First-principles data

Compound	Symmetry	Theory	Result
YMn2C2	Fddd, #70	r²SCAN	perceptual lightness L* 73; a* 3; CIELAB b* 4; chroma (C*ab) 5
Ti4CoPd3	P4/mmm, #123	r²SCAN	11 component of the elastic stiffness tensor in Voigt notation 233 GPa; 12 component of the elastic stiffness tensor in Voigt notation 84.2 GPa; 13 component of the elastic stiffness tensor in Voigt notation 148 GPa; 33 component of the elastic stiffness tensor in Voigt notation 231 GPa; 44 component of the elastic stiffness tensor in Voigt notation 72.6 GPa; 66 component of the elastic stiffness tensor in Voigt notation 40.8 GPa
RbSnI2Br	P21/m, #11	r2SCAN+rVV10	principal EFG component Vzz at the I site 28.3 ×10²¹ V/m²; I quadrupolar asymmetry parameter ηQ 0.55; magnitude of e²qQ/h at the I site 471 MHz; maximum iodine nuclear quadrupole resonance (NQR) frequency 134 MHz; principal EFG component Vzz at the Br site 30.1 ×10²¹ V/m²; Br quadrupolar asymmetry parameter ηQ 0.06
beta-copper(I) gallium oxide	-	r2SCAN shifted to the HSE06 gap	static refractive index n(0) 2.17; high-frequency relative permittivity 4.71; refractive index at 589 nm 2.46; optical birefringence (λ → ∞) 0.088; birefringence at 589 nm 0.393; absorption threshold for vertical transitions at α = 1 μm⁻¹ 1.82 eV
copper(I) perrhenate	I41cd, #110	r²SCAN	me* 6.70 m0
CaScBi	I4/mmm, #139	r2SCAN+rVV10	interband contribution to ε2 at 0.5 eV 9.1; interband contribution to ε2 at 0.75 eV 7.2; interband contribution to ε2 at 1 eV 8.0; interband contribution to ε2 at 1.25 eV 8.3; interband contribution to ε2 at 1.5 eV 7.9; interband contribution to ε2 at 2 eV 4.9
Sn5(BF4)F9	P21/c	r2SCAN+rVV10	principal EFG component Vzz at the B site -0.21 ×10²¹ V/m²; B quadrupolar asymmetry parameter ηQ 0.95; magnitude of e²qQ/h at the B site 0.204 MHz; maximum boron nuclear quadrupole resonance (NQR) frequency 0.117 MHz
ScHfCoNi	F-43m, #216	r²SCAN	density of states at the Fermi level with spin-orbit coupling 0.69 per eV per atom; binding energy per atom relative to free atoms (SOC included) 5.19 eV atom⁻¹